Ga<sub>8</sub>N<sub>3</sub>As<sub>4</sub>Sb [P3m1, trigonal] / PBEsol / bulk modulus B<sub>0</sub> 81 GPa
SnSSe [F-43m, cubic], Cl<sub>S</sub> center, 1 in 16 / LDA (remark: doubtful) / substitution energy -1.11 eV
HgZnCd<sub>2</sub>S<sub>4</sub> [Amm2, orthorhombic] / PET-MAD-S 1.6+D3(BJ) (machine-learned potential) / v<sub>t</sub> (polycrystal) 1.758 km s⁻¹ / Θ<sub>D</sub> (elastic) 205.9 K
RaPdO3 [P63mc], Co substituting for Pd, 1 in 6 / r²SCAN (remark: doubtful) / substitution energy -0.76 eV